compound, case, theory, remark, energy of the conduction valley at K relative to the valley between Γ and K (undoped host) [eV], change on doping in the energy of the conduction valley at K relative to the valley between Γ and K [eV]
2H-MoS2 (P63/mmc) substitutionally doped with zirconium to 7.7×10²⁰ cm⁻³ (4.17% of the molybdenum sites), "bulk layered crystal, periodic array of neutral dopants, at the undoped r2SCAN+rVV10 lattice, no spin-orbit coupling", TASK on r2SCAN+rVV10 geometries, "not checked against measurements; its carriers just fill a band of the ordered array, and might be free in a random alloy", -0.072, 0.037